K2ReF6 (P-3m1) was studied in SevenNet-0+D3(BJ) (machine-learned potential), where its second-order elastic constant C44 equals 10.89 GPa, its Voigt-Reuss-Hill Poisson ratio ν_VRH equals 0.319, its polycrystalline longitudinal sound velocity equals 3.299 km s⁻¹, its speed of sound (shear waves, polycrystal) equals 1.700 km s⁻¹ and its Debye temperature from elastic wave velocities equals 228.3 K. trigonal MgCd₄Zn₃S₈ (P3m1, trigonal) was studied in r2SCAN, where its enthalpy of formation equals -0.94 eV per atom.